parallel-plate capacitor of wurtzite-type Al0.67Sc0.33N(0001) with both Pt(111) plates grounded, 8 cation planes thick, ordered alloy with zigzag chains of the rarer cation, fcc Pt strained to fit the film, abrupt single-domain model, with Al in place of the metal of the electrode's first plane at its top interface by LDA on r2SCAN+rVV10 geometries (remark: not checked against measurements; an electrode reconstructed; such voltages were far off in lab checks, mostly with the wrong sign) -> built-in voltage (ΦBn,top − ΦBn,bottom)/q at D = 0 -0.23 V
a shorted capacitor of polar (Pca21) Hf0.5Zr0.5O2 (111) between Rh(111) electrodes, 6 cation planes thick, ordered alloy, fcc Rh strained to fit the film, abrupt single-domain model, polarization counted from cubic fluorite, with 1/2 H added for each outermost cation at its top interface by r2SCAN+rVV10 (remark: not checked against measurements; such voltages were far off in lab checks, mostly with the wrong sign) -> built-in voltage (ΦBn,top − ΦBn,bottom)/q at D = 0 0.03 V
a shorted capacitor of polar (Pca21) ZrO2 (001) between Ti-ended TiN(111) electrodes, 8 cation planes thick, rock-salt TiN strained to fit the film, abrupt single-domain model, polarization counted from cubic fluorite, with 1/2 O removed for each outermost cation at its top interface by LDA on r2SCAN+rVV10 geometries (remark: not checked against measurements; a band edge is near the Fermi level in r2SCAN+rVV10, so carriers may spill into the film; electrons in the film probably pin an interface's barrier; such voltages were far off in lab checks, mostly with the wrong sign) -> built-in voltage (ΦBn,top − ΦBn,bottom)/q at D = 0 -0.19 V
a shorted capacitor of wurtzite Al0.67Sc0.33N (0001) between Mo(110) electrodes, 8 cation planes thick, ordered alloy with zigzag chains of the rarer cation, bcc Mo strained to fit the film, abrupt single-domain model, with 1/3 N added for each outermost cation at its top interface by LDA on r2SCAN+rVV10 geometries (remark: not checked against measurements; an electrode reconstructed; such voltages were far off in lab checks, mostly with the wrong sign) -> built-in voltage (ΦBn,top − ΦBn,bottom)/q at D = 0 0.13 V